{"compound": "PbHfSr₂O₆", "space_group": "P4/mmm", "method": "PBEsol", "electron effective mass m* [m_e]": 0.23}
{"compound": "SrCaPbTiO6", "space_group": "I-4", "method": "r2SCAN", "electron effective mass m* [m_e]": 0.42}
{"compound": "BiSc₂SbSe₄Te₂", "system": "two-dimensional crystal, in-plane ε_xx = ε_yy = -2%", "method": "PBEsol", "electron effective mass m* [m_e]": 0.87}
{"compound": "ordered Hf₀.₂₅Zr₀.₇₅S₂", "space_group": "Pm", "method": "PBE", "electron effective mass m* [m_e]": 0.37}
{"compound": "Li₂PBiO₆", "space_group": "R3", "method": "PBEsol", "electron effective mass m* [m_e]": 0.54}
{"compound": "SnZrS₄", "system": "two-dimensional crystal, in-plane ε_xx = ε_yy = -1%", "method": "PBE", "remark": "doubtful: the gap is so narrow that the bands may be inverted", "electron effective mass m* [m_e]": 0.35}
{"compound": "TlYO₃", "space_group": "R32", "method": "AM05", "electron effective mass m* [m_e]": 0.26}
{"compound": "MoHfGaAlO₈", "space_group": "Cm", "system": "(010)-plane biaxial strain: -2.4%", "method": "vdW-DF-C09", "remark": "doubtful", "electron effective mass m* [m_e]": 1.48}
{"compound": "BiSbTe₃", "system": "two-dimensional crystal, in-plane ε_xx = ε_yy = +0.5%", "method": "PBE", "electron effective mass m* [m_e]": 0.10}
{"compound": "Pb2ZrTiO6", "space_group": "P4/mmm", "method": "PBE+U", "remark": "doubtful", "electron effective mass m* [m_e]": 0.84}
{"compound": "Zn₅CdS₆", "space_group": "R3m", "method": "PBEsol", "electron effective mass m* [m_e]": 0.16}
{"compound": "Hg₂FI", "space_group": "I4mm", "method": "PBEsol", "electron effective mass m* [m_e]": 0.69}
{"compound": "Ag2ZnO2", "space_group": "P21/c", "method": "mBJ", "electron effective mass m* [m_e]": 0.33}
{"compound": "WMoO6", "space_group": "P4mm", "method": "r2SCAN", "remark": "doubtful", "electron effective mass m* [m_e]": 0.25}
{"compound": "Sb4S4BrI3", "space_group": "Pm", "method": "PBE+D3", "electron effective mass m* [m_e]": 0.34}
{"compound": "TaScLa₂O₇", "space_group": "Cmmm", "system": "at the lattice parameters of La₂LuTaO₇", "method": "PBEsol", "electron effective mass m* [m_e]": 1.67}
{"compound": "spinel nickel orthogermanate", "system": "(001)-plane biaxial strain: -0.75%", "method": "mBJ", "electron effective mass m* [m_e]": 0.43}
{"compound": "Ta₂Pb₃O₈", "space_group": "C2", "method": "mBJ", "electron effective mass m* [m_e]": 0.88}
{"compound": "Mg2HgO3", "space_group": "P-3m1", "method": "LDA", "electron effective mass m* [m_e]": 0.22}
{"compound": "CdCl2-type nickelous chloride", "method": "r2SCAN+rVV10", "remark": "doubtful", "electron effective mass m* [m_e]": 1.73}
{"compound": "GeSi13", "space_group": "R3m", "system": "+2% biaxial strain in the (0001) plane", "method": "PBE", "electron effective mass m* [m_e]": 0.29}
{"compound": "BaCaFeH6", "space_group": "F-43m", "method": "LDA", "electron effective mass m* [m_e]": 1.27}
{"compound": "ferroelectric orthorhombic hafnium(IV) oxide", "system": "(001)-plane biaxial strain: +1%", "method": "SCAN", "electron effective mass m* [m_e]": 1.94}
{"compound": "InSc₃Y₄N₈", "space_group": "P2/m", "system": "ε_[001] = -1%, uniaxial", "method": "PBEsol", "remark": "doubtful", "electron effective mass m* [m_e]": 0.22}
{"compound": "Ti₂BaSrO₆", "space_group": "P4/mmm", "method": "PBE", "electron effective mass m* [m_e]": 0.59}
{"compound": "VNbO₅", "space_group": "Cm", "system": "(001)-plane biaxial strain: -1.2%", "method": "PBE", "electron effective mass m* [m_e]": 1.31}
{"compound": "VTaO₅", "space_group": "P2₁/m", "system": "external pressure of 1.5 GPa", "method": "PBEsol", "remark": "doubtful", "electron effective mass m* [m_e]": 3.76}
{"compound": "WMo3Se8", "space_group": "Imm2", "system": "+1.6% biaxial strain in the (010) plane", "method": "PBE+D3(BJ)", "remark": "doubtful", "electron effective mass m* [m_e]": 0.58}
{"compound": "ordered In₀.₅Ga₀.₅Se", "space_group": "R3m", "method": "PBE+D3", "remark": "doubtful: the gap is so narrow that the bands may be inverted", "electron effective mass m* [m_e]": 0.06}
{"compound": "PbBaN₂C₂S₂Cl₂", "space_group": "Pm", "system": "ε_[010] = -2.4%, uniaxial", "method": "PBEsol", "electron effective mass m* [m_e]": 0.84}
{"compound": "PbNb2O6", "space_group": "R3", "system": "-1% biaxial strain in the (0001) plane", "method": "r2SCAN", "remark": "doubtful", "electron effective mass m* [m_e]": 4.23}
{"compound": "SnSi₅C₆", "space_group": "P3m1", "method": "GFN1-xTB (tight binding)", "electron effective mass m* [m_e]": 0.74}